| crystal | space group | functional | average interband contribution to Im(ε) in the 800–2500 nm range |
|---|---|---|---|
| WCo | P63/mmc | r²SCAN | 61 |
| Ni3 Sn4 Y2 Zn1 | P-4m2 | r²SCAN | 22 |
| Al3 Cr1 | I4/mmm | r²SCAN | 30 |
| Ag4 Cu3 | I4mm | r²SCAN | 8.0 |
| Ir1 Ni9 Zn2 | P4/mmm | r²SCAN | 60 |
| Bi4 Ca3 | Cmcm | r2SCAN+rVV10 | 21 |
| Au4 Pd1 Zn1 | C2/m | r²SCAN | 21 |
| Ba1 Cu1 Ir2 | R3m | r²SCAN | 13 |
| Pt1 Ru2 Sc4 Sn1 | R-3m | r²SCAN | 52 |
| Mg1 Ti2 W1 | P4/mmm | r²SCAN | 33 |
| Co1 Fe2 In1 N1 | P4/mmm | r²SCAN | 27 |
| Ga5 Ni1 Ru4 | P4/mmm | r²SCAN | 20 |
| AgAu4Ga2 | C2/m | r²SCAN | 44 |
| Sb3 Te1 Y4 | Pmmm | r2SCAN+rVV10 | 2.9 |
| As1 C2 Hf4 | Cmcm | r²SCAN | 31 |
| Pt | R-3m | r²SCAN | 60 |